Simulation summary

The (11-20) surface of InGaPAs (space group P3m1) (4.1 Å film) was studied in GGA-PBE, where its calculated E_g^dir equals 1.783 eV.